Simulation summary

Formula, Symmetry, Method, Result
CuZrVS4, Imma, r²SCAN, Cu-site V_zz -1.01 ×10²¹ V/m²; Cu quadrupolar asymmetry parameter η_Q 0.56; Cu quadrupolar coupling magnitude 5.36 MHz; highest Cu NQR frequency 2.82 MHz; Zr-site V_zz 1.78 ×10²¹ V/m²; Zr quadrupolar asymmetry parameter η_Q 0.11
Al1 Mo1 Nb1 Ti1, "P4mm, tetragonal", r²SCAN, Ti-site V_zz -0.41 ×10²¹ V/m²; Ti quadrupolar asymmetry parameter η_Q 0.00; Ti quadrupolar coupling magnitude 2.45 MHz; highest Ti NQR frequency 0.524 MHz; Nb-site V_zz -0.97 ×10²¹ V/m²; Nb quadrupolar asymmetry parameter η_Q 0.00
K2PbGeO4, Pmn21, r²SCAN, Ge-site V_zz -6.09 ×10²¹ V/m²; Ge quadrupolar asymmetry parameter η_Q 0.71; Ge quadrupolar coupling magnitude 28.9 MHz; highest Ge NQR frequency 4.61 MHz
Am2 Ba1 Mn2 O7, "I4/mmm, tetragonal", r2SCAN+U, Ba-site V_zz 8.93 ×10²¹ V/m²; Ba quadrupolar asymmetry parameter η_Q 0.00; Ba quadrupolar coupling magnitude 51.0 MHz; highest Ba NQR frequency 25.5 MHz; Mn-site V_zz 0.67 ×10²¹ V/m²; Mn quadrupolar asymmetry parameter η_Q 0.00
Mo1 Ti5, "P4/mmm, tetragonal", r²SCAN, Mo-site V_zz 3.93 ×10²¹ V/m²; Mo quadrupolar asymmetry parameter η_Q 0.00; Mo quadrupolar coupling magnitude 2.09 MHz; highest Mo NQR frequency 0.628 MHz
Ag1 Ir1 Zn6, "Pmm2, orthorhombic", r²SCAN, Ag-site V_zz -3.22 ×10²¹ V/m²; Ag quadrupolar asymmetry parameter η_Q 0.50
Br8 Np1 Pb2 Tl1, "P2/m, monoclinic", r2SCAN+U, Tl-site V_zz 3.78 ×10²¹ V/m²; Tl quadrupolar asymmetry parameter η_Q 0.75; Pb-site V_zz -8.49 ×10²¹ V/m²; Pb quadrupolar asymmetry parameter η_Q 0.49
Fe1 Mn2 O6 Sn1, "P1, triclinic", r2SCAN+U, Fe-site V_zz 5.07 ×10²¹ V/m²; Fe quadrupolar asymmetry parameter η_Q 0.32; Sn-site V_zz 4.28 ×10²¹ V/m²; Sn quadrupolar asymmetry parameter η_Q 0.13
Co6 Ga2 Y3, "Im-3m, cubic", r²SCAN, Ga-site V_zz 3.91 ×10²¹ V/m²; Ga quadrupolar asymmetry parameter η_Q 0.00; Ga quadrupolar coupling magnitude 16.2 MHz; highest Ga NQR frequency 8.09 MHz
Ce3 Cs4 Se8 Y1, "R-3m, rhombohedral", r2SCAN+rVV10, Y-site V_zz 1.53 ×10²¹ V/m²; Y quadrupolar asymmetry parameter η_Q 0.00
Pd3 Sb4 Sr2 Zn1, "P-4m2, tetragonal", r²SCAN, Sr-site V_zz 2.10 ×10²¹ V/m²; Sr quadrupolar asymmetry parameter η_Q 0.60; Sr quadrupolar coupling magnitude 15.5 MHz; highest Sr NQR frequency 2.50 MHz; Zn-site V_zz -1.19 ×10²¹ V/m²; Zn quadrupolar asymmetry parameter η_Q 0.00
F6 Pd1 Se1, "R-3, rhombohedral", r²SCAN, Se-site V_zz -0.48 ×10²¹ V/m²; Se quadrupolar asymmetry parameter η_Q 0.56; F-site V_zz 17.0 ×10²¹ V/m²; F quadrupolar asymmetry parameter η_Q 0.24
CaLaAg4, F-43m, r²SCAN, Ca-site V_zz 0.00 ×10²¹ V/m²; La-site V_zz 0.00 ×10²¹ V/m²; Ag-site V_zz -5.16 ×10²¹ V/m²; Ag quadrupolar asymmetry parameter η_Q 0.00
Rb2USb2S6, C2/m, r2SCAN+rVV10, Rb-site V_zz -5.42 ×10²¹ V/m²; Rb quadrupolar asymmetry parameter η_Q 0.19; Rb quadrupolar coupling magnitude 17.5 MHz; highest Rb NQR frequency 8.79 MHz; Sb-site V_zz -2.84 ×10²¹ V/m²; Sb quadrupolar asymmetry parameter η_Q 0.46
K2AgCu2Cl6, C2/m, r2SCAN+U+rVV10, K-site V_zz -0.66 ×10²¹ V/m²; K quadrupolar asymmetry parameter η_Q 0.41; K quadrupolar coupling magnitude 0.964 MHz; highest K NQR frequency 0.496 MHz; Ag-site V_zz 0.88 ×10²¹ V/m²; Ag quadrupolar asymmetry parameter η_Q 0.98
CsAsOF4, P21/c, r²SCAN, Cs-site V_zz -3.33 ×10²¹ V/m²; Cs quadrupolar asymmetry parameter η_Q 0.22; Cs quadrupolar coupling magnitude 0.276 MHz; highest Cs NQR frequency 0.059 MHz; As-site V_zz 5.92 ×10²¹ V/m²; As quadrupolar asymmetry parameter η_Q 0.38
Ca2OsH6, Fm-3m, r²SCAN, Ca-site V_zz 0.00 ×10²¹ V/m²; Os-site V_zz 0.00 ×10²¹ V/m²; H-site V_zz 1.03 ×10²¹ V/m²; H quadrupolar asymmetry parameter η_Q 0.00; H quadrupolar coupling magnitude 0.071 MHz; highest H NQR frequency 0.053 MHz
Ti9InGa2, P4/mmm, r²SCAN, In-site V_zz -0.24 ×10²¹ V/m²; In quadrupolar asymmetry parameter η_Q 0.00; In quadrupolar coupling magnitude 4.56 MHz; highest In NQR frequency 0.760 MHz; Ga-site V_zz -0.79 ×10²¹ V/m²; Ga quadrupolar asymmetry parameter η_Q 0.00
C1 Hf1 S1 Sc1, "P-3m1, trigonal", r²SCAN, Sc-site V_zz 0.68 ×10²¹ V/m²; Sc quadrupolar asymmetry parameter η_Q 0.00; Sc quadrupolar coupling magnitude 3.64 MHz; highest Sc NQR frequency 0.779 MHz; Hf-site V_zz 0.63 ×10²¹ V/m²; Hf quadrupolar asymmetry parameter η_Q 0.00
Co1 Ni2 Si1, "P2_1/m, monoclinic", r²SCAN, Co-site V_zz 2.71 ×10²¹ V/m²; Co quadrupolar asymmetry parameter η_Q 0.23; Co quadrupolar coupling magnitude 27.5 MHz; highest Co NQR frequency 5.86 MHz; Si-site V_zz 2.70 ×10²¹ V/m²; Si quadrupolar asymmetry parameter η_Q 0.96
Mg1 Te3 Y2, "R-3c, rhombohedral", r2SCAN+rVV10, Y-site V_zz -3.75 ×10²¹ V/m²; Y quadrupolar asymmetry parameter η_Q 0.00; Mg-site V_zz -1.03 ×10²¹ V/m²; Mg quadrupolar asymmetry parameter η_Q 0.00; Mg quadrupolar coupling magnitude 4.95 MHz; highest Mg NQR frequency 1.48 MHz
Al6 La2 Pt1, "P-3m1, trigonal", r²SCAN, La-site V_zz 3.52 ×10²¹ V/m²; La quadrupolar asymmetry parameter η_Q 0.00; La quadrupolar coupling magnitude 17.5 MHz; highest La NQR frequency 3.75 MHz; Al-site V_zz -1.86 ×10²¹ V/m²; Al quadrupolar asymmetry parameter η_Q 0.50
N1 Pt1 Ta3, "P2_1/m, monoclinic", r²SCAN, N-site V_zz 0.17 ×10²¹ V/m²; N quadrupolar asymmetry parameter η_Q 0.35; N quadrupolar coupling magnitude 0.084 MHz; highest N NQR frequency 0.070 MHz
Ac2Sc2Ge2C, I4/mmm, r²SCAN, Ac-site V_zz -11.0 ×10²¹ V/m²; Ac quadrupolar asymmetry parameter η_Q 0.00; Sc-site V_zz -10.2 ×10²¹ V/m²; Sc quadrupolar asymmetry parameter η_Q 0.03; Sc quadrupolar coupling magnitude 54.3 MHz; highest Sc NQR frequency 11.6 MHz
RuSe2, Pnnm, r²SCAN, Ru-site V_zz 4.62 ×10²¹ V/m²; Ru quadrupolar asymmetry parameter η_Q 0.97; Ru quadrupolar coupling magnitude 51.3 MHz; highest Ru NQR frequency 13.6 MHz; Se-site V_zz 28.2 ×10²¹ V/m²; Se quadrupolar asymmetry parameter η_Q 0.27
Ca1 O4 S1, "Pmn2_1, orthorhombic", r²SCAN, Ca-site V_zz 2.99 ×10²¹ V/m²; Ca quadrupolar asymmetry parameter η_Q 0.06; Ca quadrupolar coupling magnitude 2.95 MHz; highest Ca NQR frequency 0.632 MHz; S-site V_zz -0.50 ×10²¹ V/m²; S quadrupolar asymmetry parameter η_Q 0.65
Ag1 Bi4 Te7, "P-3m1, trigonal", r2SCAN+rVV10, Ag-site V_zz 0.96 ×10²¹ V/m²; Ag quadrupolar asymmetry parameter η_Q 0.00
Ge1 Ni1 Rh4 Zn2, "P4/mmm, tetragonal", r²SCAN, Ni-site V_zz 2.35 ×10²¹ V/m²; Ni quadrupolar asymmetry parameter η_Q 0.00; Ni quadrupolar coupling magnitude 9.21 MHz; highest Ni NQR frequency 4.61 MHz; Rh-site V_zz 1.37 ×10²¹ V/m²; Rh quadrupolar asymmetry parameter η_Q 0.11
Cu1 Gd3 In2 Mg3, "P-62m, hexagonal", r²SCAN, Gd-site V_zz -8.98 ×10²¹ V/m²; Gd quadrupolar asymmetry parameter η_Q 0.86; Gd quadrupolar coupling magnitude 276 MHz; highest Gd NQR frequency 154 MHz; Mg-site V_zz 0.12 ×10²¹ V/m²; Mg quadrupolar asymmetry parameter η_Q 0.39
Ir1 Pd1 Si2 Sr1, "I-4m2, tetragonal", r²SCAN, Sr-site V_zz -3.52 ×10²¹ V/m²; Sr quadrupolar asymmetry parameter η_Q 0.00; Sr quadrupolar coupling magnitude 26.0 MHz; highest Sr NQR frequency 4.33 MHz; Pd-site V_zz 2.97 ×10²¹ V/m²; Pd quadrupolar asymmetry parameter η_Q 0.00
Br6 K1 La1 Sr1, "P-31c, trigonal", r2SCAN+rVV10, K-site V_zz 0.44 ×10²¹ V/m²; K quadrupolar asymmetry parameter η_Q 0.00; K quadrupolar coupling magnitude 0.642 MHz; highest K NQR frequency 0.321 MHz; Sr-site V_zz 1.27 ×10²¹ V/m²; Sr quadrupolar asymmetry parameter η_Q 0.00
Ag1 Ca4 Rh1, "P4/mmm, tetragonal", r²SCAN, Ca-site V_zz -0.88 ×10²¹ V/m²; Ca quadrupolar asymmetry parameter η_Q 0.72; Ca quadrupolar coupling magnitude 0.868 MHz; highest Ca NQR frequency 0.176 MHz; Rh-site V_zz -0.65 ×10²¹ V/m²; Rh quadrupolar asymmetry parameter η_Q 0.00